First-principles data

Rh7Al (Fm-3m) / rMS-RPBEl / N(E) within ~0.2 eV of EF: 0.927 states/eV per atom
MoSi2-type Au₂Al (I4/mmm, no. 139), -0.8% [110] uniaxial strain / r2SCAN meta-GGA / lattice parameter along the a axis: 3.335 angstrom / c lattice constant: 8.823 angstrom / crystallographic density Dx: 14.25 g cm⁻³ / average nearest-neighbor distance: 2.719 angstrom / min. Al–1NN distance: 2.719 angstrom / distance from Al to its farthest first-shell neighbor: 3.335 angstrom
Hf2ZrVN4 (P3m1) / WC (remark: doubtful: it includes the strain energy of another functional's geometry) / ΔEf: -1.60 eV per atom
Li₂SrI₄ (C2/m, no. 12) / GW (G₀W₀@r²SCAN) / theoretical E_gap: 6.33 eV